crystal; method; net Bader charge on the adsorbate [e]; work function change on adsorption (one adsorbate per 1.96 nm²) [eV]; highest harmonic wavenumber of the adsorbate [cm-1]
Ta(NH3)Cp2 adsorbed on N-terminated ε-TaN(10-11); rev-vdW-DF2; -1.05; -0.81; 3382